We ran r2SCAN+rVV10 on WF6 adsorbed on fluorinated bixbyite Y2O3(111), with 9.3 F per nm² (coverage 0.52 per nm², intact) (remark: one of several forms of this termination) and found that its min. d(F–Y), adsorbate F to surface Y is 2.32 angstrom, its min. d(W–O), adsorbate W to surface O is 1.85 angstrom and its largest-magnitude change in W-F bond length on adsorption (signed) is 0.169 angstrom.